Simulation summary

At the r2SCAN meta-GGA level, the Zr3Ga2 (0 0 1) surface [No. 127] (slab: large) shows a H adsorption energy (r2SCAN) of -1.05 eV.

According to r2SCAN meta-GGA, the MgCu2-type BaPt2 (1 1 1) surface has a H adsorption energy (r2SCAN) of -1.384 eV, a r²SCAN adsorption energy of CO of -3.00 eV and a r2SCAN adsorption energy of H relative to that of CO of 1.62 eV.